Simulation summary

We ran DFT-PBEsol on monoclinic ordered Li$_{2}$SiSe$_{2.5}$S$_{0.5}$ [Cm] and found that its B$_{0}$ is 33 GPa. When rhombohedral Ba$_{3}$Sc$_{4}$O$_{9}$ [R-3m] is calculated with DFT-PBEsol, the B$_{0}$ is 130 GPa. When cubic Hg$_{3}$PbTe$_{4}$ [Pm-3m] is calculated with PET-OMat-S (machine-learned potential), the B$_{0}$ is 42 GPa. We ran PET-OMAD-S (machine-learned potential) on triclinic CdHg$_{5}$S$_{2}$Se$_{4}$ [P1] and found that its B$_{0}$ is 52 GPa. When orthorhombic Mo$_{2}$As$_{2}$P [Imm2] is calculated with PET-MAD-S 1.6 (machine-learned potential), the B$_{0}$ is 136 GPa. We ran PET-OMat-S (machine-learned potential) on CaHf2Ir2 [I4/mmm] and found that its B$_{0}$ is 115 GPa. When rhombohedral ordered Cd$_{0.2}$Hg$_{0.2}$Zn$_{0.6}$Te [R3m] is calculated with Stillinger-Weber (force field), the B$_{0}$ is 49 GPa. We ran DFT-r2SCAN on orthorhombic CuAl$_{2}$AsSe$_{2}$ [F222] and found that its B$_{0}$ is 73 GPa.